Computed values

Calculations on the Al vacancy (VAl) in Mo<sub>3</sub>Al in Pm-3n with DFT (r2SCAN) yield a relaxation volume V<sub>rel</sub> calculated with a supercell of 216 lattice sites of -6.0 Å³ and a distance from the vacancy to the nearest Mo atom of 2.71 Å. With DFT (PBEsol), we obtain for interstitial Ta (Ta<sub>i</sub>) in 4H-SiC (most stable configuration on the diffusion path) (remark: a rival form or path lies close; not checked against measurements) a relaxation volume in charge state 0 of 18.3 Å³. Calculations on a B substitutional (BSi) in c-Si (most stable geometry for each charge state) with DFT (r2SCAN) yield a relaxation volume for q = -1, E<sub>F</sub> at the VBM of -18.2 Å³, a relaxation volume at charge -1, Fermi level at the bottom of the conduction band of -15.3 Å³, a strain derivative of the defect formation energy, dE_f/dε, for biaxial tension in the (001) plane, q = -1, E<sub>F</sub> at the VBM of 139 meV/% and a first derivative of the defect formation energy with respect to tensile strain, [110] uniaxial stress, q = -1, Fermi level pinned at the top of the valence band of 65 meV/%. With DFT (r2SCAN), we obtain for Li on Al's site in Al3Li in Pm-3m a relaxation volume V<sub>rel</sub> calculated with a supercell of 108 lattice sites of 1.0 Å³ and a Bader charge of the Li antisite atom of 0.84 e. With hybrid DFT (HSE06), we obtain for Al replacing Si (AlSi) in β-Si<sub>3</sub>N<sub>4</sub> (most stable geometry for each charge state) (remark: not checked against measurements) a relaxation volume for q = -1, E<sub>F</sub> at the VBM of 4.7 Å³, a relaxation volume at charge -1, Fermi level at the bottom of the conduction band of 2.5 Å³, a strain derivative of the defect formation energy, dE_f/dε, for biaxial tension in the (001) plane, q = -1, E<sub>F</sub> at the VBM of -98 meV/%, a strain derivative of the defect formation energy for uniaxial stress along [100] (tensile strain positive), charge state -1, E<sub>F</sub> at the VBM, minimum over defect orientations of -42 meV/% and a formation energy change per unit tensile strain under [100] uniaxial stress, highest value over orientations, q = -1, E<sub>F</sub> at the valence band maximum of -12 meV/%. With DFT (r2SCAN), we obtain for Pt replacing Hf (PtHf) in HfZrO<sub>4</sub> in Pc (chemically ordered alloy, most stable configuration at every charge state) (remark: not checked against measurements) a relaxation volume for q = +1, E<sub>F</sub> at the VBM of 2.4 Å³ and a relaxation volume at charge +1, Fermi level at the bottom of the conduction band of 4.5 Å³. Calculations on Se on O's site in monoclinic ZrO2 in P21/c (in its lowest form at each charge) with DD-r²SCAN (remark: not checked against measurements) yield a relaxation volume for q = +2, E<sub>F</sub> at the VBM of 12.8 Å³, a relaxation volume at charge +2, Fermi level at the bottom of the conduction band of 13.4 Å³, a strain derivative of the defect formation energy, dE_f/dε, for biaxial tension in the (001) plane, q = +2, E<sub>F</sub> at the VBM of -171 meV/% and a first derivative of the defect formation energy with respect to tensile strain, [100] uniaxial stress, q = +2, Fermi level pinned at the top of the valence band of -88 meV/%. With DFT (r2SCAN), we obtain for a Cr substitutional (CrAg) in Ag in Fm-3m (remark: the same calculation in PBEsol missed its lab check) a relaxation volume ΔV<sub>rel</sub> of -0.6 Å³, a slope of the defect formation energy versus biaxial strain in the (111) plane (tensile positive) of 5 meV/% and a slope of defect formation energy vs. axial tensile strain, uniaxial stress in the [100] direction of 1 meV/%.